DFT results

We ran PET-MAD-S 1.6 (machine-learned potential) on a Sb-on-Se substitution in MgHgSe2 (space group P-4m2) (1-in-16 replacement) and found that its substitution energy is 2.1 eV.
When a sheet of ZnPS3 (space group C2/m) (1 layer) is calculated with HSE06@PBE, the ionization energy is 6.7 eV.
When the (111) surface of cuprite-type Ag2O (space group Pn-3m) (8.0 Å film) is calculated with vdW-DF-C09, the ionization energy is 5.1 eV.
When the (10-10) surface of CoAu3Cu2Sn6 (space group P-3m1) (10.8 Å film) is calculated with DFT (PBEsol), the calculated band gap is 0.0 eV.
We ran vdW-DF-cx on Mo2SSe3 (space group P2/m) (remark: doubtful: it includes the strain energy of another functional's geometry) and found that its energy of formation is -0.8 eV/atom.
Experiment gives ZrO2 (monoclinic, P21/c) a mean surface energy of 2.9 J/m² (surface enthalpy, hydrated surface, averaged over facets, calorimetry on nanoparticles). We ran DFT (PBE) on the (010) facet of monoclinic ZrO2 (space group P21/c) (7.9 Å thick) and found that its surface energy is 2.2 J/m2.
When a neutral Bi vacancy in TlBiS2 (space group R-3m) (28-atom supercell at +1.5% (0001) epitaxial strain) is calculated with DFT (PBE), the mean outward shift of the defect site's first shell of neighbours is 0.309 Å and the largest shift of a host atom is 0.315 Å.
When Pt4SeS7 (space group P3m1) is calculated with r²SCAN+D3(BJ), the mean electron mass is 0.29 m_e.
We ran DFT (PBE) on the (110) facet of InGa (space group Pm-3m) (10.0 Å thick) and found that its work function is 3.8 eV.
We ran DFT (PBE) on the (010) surface of Mg3ZnO4 (space group C2/m) (6.0 Å film) and found that its ionization energy is 4.9 eV.
When a neutral Sb-on-Te antisite (6-fold site) in GeSb2Se2Te2 (space group R3m) (28-atom simulation cell) is calculated with rev-vdW-DF2, the calculated gap between filled and empty levels is 0.000 eV.
When an isolated sheet of Bi2O2ClBr (space group P21/m) (2 monolayers) is calculated with PBE+D3(BJ), the mean distance to the nearest neighbour is 2.590 Å, the height between the outermost atoms is 13.58 Å and the mean spacing of the layers is 7.834 Å.
We ran DFT (PBE) on a Te-on-P substitution (site 2 of 3) in Nb3AsP2 (space group C2) (1-in-12 replacement) and found that its calculated gap between filled and empty levels is 0.000 eV.
We ran PBE+D3(BJ) on an isolated sheet of tetragonal BiOI (space group P4/nmm) (1L nanosheet) and found that its energy of formation is -1.1 eV/atom.
We ran HSE06@PBE on the (11-20) surface of GaAlN2 (space group P3m1) (6.3 Å film) and found that its electron affinity is 3.2 eV.
We ran DFT (PBE) on the (11-20) surface of SnGeSeTe (space group R3m) (4.2 Å film) and found that its mean distance to the nearest neighbour is 2.700 Å, its distance between the film's outermost nuclei is 2.022 Å and its shortest distance between two atoms is 2.600 Å.
When the (110) surface of B2 CoFe (space group Pm-3m) (8.0 Å film) is calculated with DFT (PBE), the surface energy is 2.3 J/m2.
When a neutral native Si interstitial in β-Si3N4 (space group P63/m) (N-rich limit, 28-atom supercell) is calculated with MACE-MPA-0 (machine-learned potential), the defect formation energy is 7.2 eV.
When Sc3PO7 (space group R3m) is calculated with GW (G0W0 from PBE), the calculated band gap is 7.5 eV.
When a neutral Si vacancy in Ru2GeSi (space group P21) (32-site supercell, all Δμ = 0 relative to the elemental phases) is calculated with DFT (PBE), the defect formation energy is 2.9 eV.
When MnCoBi4 (space group P2/m) is calculated with DFT (PBE), the mean distance from Bi to its 4 nearest neighbours is 2.831 Å.
When a Co-on-Si substitution (next to 1 C) in Si4CGe3 (space group R3m) (1-in-16 replacement) is calculated with DFT (PBEsol), the density of states within about 0.4 eV of the Fermi level is 0.185 states/eV per atom.
When S substituting for Cl in Cd2PCl (space group R3m) (under +2.4% of biaxial strain in the (0001) plane (on the ordered crystal's own axes), 1 in 7) is calculated with PET-OMAD-S (machine-learned potential), the substitution energy is 0.2 eV.
When Sr2Cu3O5 (space group Immm) is calculated with DFT (PBEsol), the lattice constant a is 3.410 Å, the lattice constant b is 3.914 Å, the lattice constant c is 18.35 Å, the density is 6.045 g/cm³, the mean distance to the nearest neighbour is 2.071 Å and the mean distance from Sr to its 8 nearest neighbours is 2.621 Å.